- Mo$_{4}$Ru$_{3}$Nb$_{2}$ in P$\bar{3}$m1, No. 164: HISS atomic volume 15.2 A^3/atom